Simulation summary

- AlN, Pd-for-Al substitution, charge state -3: HSE06 (remark: from a small supercell, whose images affect the defect strongly) distance from Pd to N (the 2 nearest N) 2.19 Å, distance from Pd to N (the 3rd to 4th nearest N) 2.37 Å